Computed values

| compound | case | theory | remark | result |
|---|---|---|---|---|
| amorphous InGaZnO4 cooled from the melt at 3 K/ps | O atom (bonded to 1 In, 2 Ga and 1 Zn; 2.74 Å from the defect) at interstitial H (charge +1; as a hydroxyl; nearest metals Ga at 2.5 Å, Ga at 2.5 Å, In at 2.7 Å, In at 2.7 Å and In at 3.0 Å) | HSE06 on r2SCAN geometries | such values missed their lab check; a learned potential made the glass | ¹⁷O QCC (C_Q) 1.58 MHz |
| Ti(CH3CH(CH2)CH3)(CH3)Cl2 adsorbed on Al-terminated γ-TiAl(110) | - | rev-vdW-DF2 | - | net Bader charge of the adsorbate -1.80 e; Δφ on adsorption at 1.37 nm² per adsorbate -0.05 eV; highest harmonic vibrational frequency of the adsorbate 3015 cm⁻¹ |
| wurtzite AlN with Zn on 16.7% of the cation sites and Si on 16.7% of the cation sites | (0001) film at +3% biaxial strain, one quasi-random Al32Zn8Si8N48 cell | r2SCAN+rVV10 | this method missed its lab check | high-frequency dielectric constant perpendicular to the c axis 4.57; ε∞,∥ 4.67 |
| reaction Ru(CH2CHCHCH2)(PhEt)* → Ru(CH2CHCHCH)(PhEt)* + H* on Ru(0001) precovered with 0.6 PhEt per nm² | 1.59 nm² cell, PhEt: ethylbenzene | harmonic transition-state theory on r2SCAN+rVV10//rev-vdW-DF2 | the same calculation in rev-vdW-DF2 missed its lab check on clean surfaces' barriers; may be too fast, as any rise to the separated fragments isn't counted | 200 °C forward rate constant, log10(k/s⁻¹) 11.6; 300 °C forward rate constant, log10(k/s⁻¹) 11.9; 400 °C forward rate constant, log10(k/s⁻¹) 12.1; log₁₀ of the reaction probability per gas-surface collision at 300 °C, without blocking by the layer 0.0 |
| amorphous In-Ga-Zn-O (In:Ga:Zn = 4:2:3) | O atom (bonded to 2 In and 1 Ga; 3.47 Å from the defect) at an O vacancy holding one H (charge +1; as H on metal; the missing O was bonded to 3 In; nearest metals In at 2.1 Å, In at 2.2 Å, In at 2.4 Å, In at 3.1 Å and In at 3.2 Å) | HSE06 on r2SCAN geometries | such values missed their lab check; a learned potential made the glass | ¹⁷O QCC (C_Q) 5.20 MHz |
| gaseous LuI | name: lutetium monoiodide | ωB97M-V without VV10//ωB97X-D3(BJ) | - | μ_tot 2.73 D |
| unsupported (010) nanosheet comprising 6 cationic layers of antipolar Pbca-ZrO2 | indexing cell 10.1 Å × 5.3 Å × 5.1 Å, H2O uptake of 2 per 51 Å² per side | one-shot HSE06 on r2SCAN+rVV10 orbitals and geometries | not checked against measurements | relative energy (references: bulk monoclinic P21/c and free H2O, 0 K) 155.6 meV per cation; energy of the parent bulk crystal relative to the bulk monoclinic (P21/c) phase 54.5 meV per cation |
| Ni on free-standing pristine 1L 1H-MoS2 under +2% biaxial strain (tensile) | in its adsorbed configuration | r2SCAN+rVV10 | this method missed its lab check | out-of-plane distance from the centre plane of the sheet 2.47 Å |
| InCl3 on an initially clean (110) surface of RuAl | coverage 1.00 per nm², reacted: split into InCl (on Ru) and 2 × Cl (on Al and Ru), 2 In-Cl bonds opened | r2SCAN+rVV10 | - | net Bader charge on the adsorbate's original atoms -1.26 e; Δφ upon adsorption -0.12 eV |
| an isolated pair of neutral Na and Sb atoms | lowest electronic state found, relative to the separate atoms | scalar-relativistic MP2 | not checked against measurements | V(r = 0.5 Å) 1082.6 eV; V(r = 0.6 Å) 622.4 eV; V(r = 0.7 Å) 385.2 eV; V(r = 0.8 Å) 247.7 eV; V(r = 0.9 Å) 156.0 eV; V(r = 1 Å) 98.18 eV |
| tetragonal (P42/nmc) phase of ZrO2 doped with Sm on 18.8% of cation sites, with 4.69% of the O sites vacant for charge compensation | zero stress, one Zr26Sm6O61 special quasirandom structure (SQS) | PBEsol | not checked against measurements; the tetragonal cell is distorted, and is tetragonal only on average; nearer to cubic than to tetragonal | shortest axis of the pseudocubic unit cell 5.149 Å; middle pseudocubic lattice parameter 5.157 Å; longest pseudocubic lattice parameter 5.160 Å |
| amorphous SiO2 surface model (OH coverage = 4.1 nm⁻²) | band of the Si-O stretch of O bonded to Hf and Si (mixed with the Si-O stretch of OH bonded to Si; motion of the slab's own bonds; the higher in wavenumber of 2 such; one mode per cell) at the reacting site after the step O-H* + O-Hf(C5H5)(NMe2)2* → (O)2Hf(C5H5)(NMe2)* + HNMe2 (earlier: HfCp(NMe2)3 binds at O-H and loses NMe2 as HNMe2), 1.5 nm² surface cell | r2SCAN+rVV10 | such values missed their lab check in r2SCAN+rVV10; one small patch, and a learned potential made the glass; the product may have lower forms | harmonic vibrational frequency 1020 cm⁻¹; harmonic frequency with H replaced by D 1019 cm⁻¹ |
| substitutional Ni on the Te site in freestanding 2H-MoTe2 monolayer | - | rev-vdW-DF2 | not checked against measurements | formation energy when neutral (from fcc Ni and solid Te) 2.64 eV |
| vacancy-compensated Ga-doped Pca2₁ HfO2, Ga on 18.8% of cation sites and vacancies on 4.69% of O sites | zero stress, one Hf26Ga6O61 special quasirandom structure (SQS) | PBEsol | - | orientationally averaged static dielectric constant, clamped cell 22.6; static k value along the long a-axis at fixed strain 20.7; clamped static relative permittivity along b 24.0; static k value along the polar c axis at fixed strain 23.0 |
| amorphous Si2N2O | reaction Si-N + NH3 → Si-NH2 + H-N of one molecule with one Si-N bond, at one 1.75 Å bond picked as typical, with the attacked Si bonded to 4 N, and the leaving N to 3 Si at angles of 90° and 151° to the bond | r2SCAN+rVV10 | this method missed its lab check on reaction energies; a learned potential made the glass | reaction Gibbs energy at 25 °C and 1 bar partial pressure of each gas 2.73 eV; reaction Gibbs energy at 400 °C and 1 bar partial pressure of each gas 3.39 eV; reaction Gibbs energy at 900 °C and 1 bar partial pressure of each gas 4.25 eV |
| elementary step SiBr4* + * → SiBr3* + Br* on Mo(111) | - | harmonic transition-state theory on rev-vdW-DF2 | this method missed its lab check on barriers; it probably has a faster way to split; no saddle, as the path falls straight to the products; a reactant or product has no intact minimum; further bonds break past the saddle | log10 of the reverse reaction rate per site in s⁻¹ at unit coverages and 300 °C 6.5 |